zinc-blende GaAs (F-43m), N on As's site next to Se on As's site, charge 0, spin 1/2, about Cs symmetry, nucleus: As with 4 Ga at 2.44 to 2.50 Å, 2.5 Å from the atom with the most spin, mean of 2 alike
functional: PBEsol on HSE06 geometries
remark: this charge is never the stable one; the cell is far too small for this state; rough, as it's sensitive to the k-mesh; the isotropic part lacks core polarization; in a test radical the isotropic part was over 25% off the all-electron value
isotropic ⁷⁵As hyperfine coupling a: 134 MHz
axial ⁷⁵As hyperfine coupling b (A∥ = a + 2b): 4.77 MHz